Simulation summary

## GaMg2AgS4 in I-42m, #121
DD-r2SCANH with spin-orbit coupling results
DD-r2SCANH minimum direct gap minus fundamental gap: 0.07 eV